First-principles data

crystal; space group; system; method; remark; result
CaSr3 (111); Pm-3m, cubic; 6.8 Å thin film; PW91; -; specific surface energy 0.5 J/m2
bcc indium metal (110); -; 8.1 Å thin film; DFT-LDA; doubtful; density of states within about 0.2 eV of the Fermi energy 0.493 states/eV per atom